Crystal, Symmetry, Theory, Energy of formation [eV per atom]
HfPd9Bi2, P4/mmm, DFT (r2SCAN), -0.4
CaPdAgSn, F-43m, DFT (r2SCAN), -0.5
Fe3Ni3Ir2, Immm, DFT (r2SCAN), -0.1
Sc3Cu2Ag, P4/mmm, DFT (r2SCAN), -0.3
Sc3MgS, Pm-3m, DFT (r2SCAN), -0.8
WNiIr, Imm2, DFT (r2SCAN), -0.2
Ba12PdAu5, C2/m, r²SCAN+rVV10, -0.5
Rb2AuNpO6, I4/mmm, DFT (r2SCAN), -1.9
ordered Sr0.5Ca0.5Ag5, Pmmm, DFT (r2SCAN), -0.2
Y3Mg3PtCuAu, P-6, DFT (r2SCAN), -0.7
Fe2Ni6Ga, C2/m, DFT (r2SCAN), -0.1
Ag4In2Ga, P3m1, DFT (r2SCAN), 0.0
Rb2ZnPd2O6, C2/m, DFT (r2SCAN), -1.1
Hf4Fe3Ru, P4/mmm, DFT (r2SCAN), -0.3
Au2Sn3, C2/m, DFT (r2SCAN), -0.1
CaPdAlSi2, I-4m2, DFT (r2SCAN), -0.7
CeCr2IO8, Cmmm, DFT (r2SCAN), -1.8
Sc2Pd3Au3, R32, DFT (r2SCAN), -0.7
Mg2CoGa3, P6_3/mmc, DFT (r2SCAN), -0.2
Mn3Ga2Al, Cmmm, DFT (r2SCAN), -0.3
Rb4PtO2, R-3m, r²SCAN+rVV10, -0.9
K3GaSe3, P21/c, r²SCAN+rVV10, -1.3
CaCrP2O7, P2_1/c, r²SCAN+U, -2.7
Rh5Pt12Ag, C2/m, DFT (r2SCAN), 0.0
K2UB2O7, C2/c, DFT (r2SCAN), -2.8
Rb2Nd2NpS6, C2/m, r²SCAN+rVV10, -2.0
TiAgZn4, P4/mmm, DFT (r2SCAN), -0.1
RbTa3O6(SeO3)2, P-3m1, DFT (r2SCAN), -2.3
ordered Ba2In0.5Ga0.5, P4/mmm, r²SCAN+rVV10, -0.4
Na8SnSi6O18, R-3m, DFT (r2SCAN), -2.6
CaYbCu2Sb2, P-3m1, DFT (r2SCAN), -0.8
Sc6C2NSe3, C2/m, DFT (r2SCAN), -1.6